Computed values

DFT (r2SCAN) gives cubic RbCuH2 (space group Fd-3m) a bulk elastic modulus of 41 GPa.
PET-OMAD-S (machine-learned potential) gives tetragonal Hf2NbC3 (space group I4/mmm) a bulk elastic modulus of 247 GPa.